Computed values

Within PBEsol ΔSCF on r2SCAN geometries, the As–H complex (As_B–H_i) in cubic AsB in F-43m (charge -1, atom: As with 3 B at 2.03 to 2.05 Å and 1 As at 2.59 Å, bonded to the defect's own As) (remark: such values missed their lab check; one k-point can split like atoms by about 0.3 eV; less sure, as charge may have moved towards the hole) is found to have a ΔBE(As 3d) vs. defect-free bulk of -1.12 eV.
Within PBEsol ΔSCF on r2SCAN geometries, the Be–O complex (Be_Ga–O_As) in zinc blende AsGa (charge 0, atom: As with 1 Be at 2.21 Å and 3 Ga at 2.45 to 2.46 Å, 2.2 Å from the defect) (remark: such values missed their lab check; one k-point can split like atoms by about 0.3 eV) is found to have a ΔBE(As 3d) vs. defect-free bulk of -0.16 eV.
Within r2SCAN ΔSCF on HSE06 geometries, an As atom (bonded to 1 As at 2.51 Å and 2 Ga at 2.52 to 2.56 Å; 0.0 Å from the defect's centre; 0.8 Å into the GaAs from the interface) at an As dangling bond (backed by two Ga) (charge +1; 0.8 Å into the GaAs from the interface) in a stack of Al2O3 on GaAs(001) with As termination (remark: atoms' shifts narrowly missed their lab check; one small model of the interface) is found to have an As 3d core-level shift relative to the same atom in the defect-free structure of 0.26 eV.
The As–Ge complex (As_Si–Ge_Si) in 4H-CSi (4H polytype, charge +1, on the Si site with 4 C at 1.88 to 1.89 Å and the Si site with 4 C at 1.89 to 1.90 Å, atom: As with 4 C at 1.91 to 1.92 Å, part of the defect) was studied in r2SCAN ΔSCF (remark: such values missed their lab check), where its As 3d XPS chemical shift vs. As on the Si site (q = +1) equals -0.02 eV, its initial-state component of the As 3d XPS chemical shift, referenced to arsenic substituting for silicon in the +1 charge state equals -0.03 eV and its core-hole screening contribution to the As 3d binding-energy shift with respect to substitutional As_Si with charge +1 equals 0.01 eV.
An As atom (bonded to 1 Ga at 2.47 Å, 1 As at 2.50 Å and 1 In at 2.65 Å; 5.1 Å from the defect's centre; 0.9 Å into the In0.5Ga0.5As from the interface) at a regular As-As bond with added F (charge -1; 0.2 Å into the In0.5Ga0.5As from the interface) in a stack of Al2O3 on In0.5Ga0.5As(001) with As termination was studied in r2SCAN ΔSCF on HSE06 geometries (remark: atoms' shifts narrowly missed their lab check; one small model of the interface; the alloy is an ordered stand-in; the passivant doesn't stay bonded at the defect), where its As 3d CLS vs. the mean BE in the defect-free In0.5Ga0.5As interior equals 0.14 eV.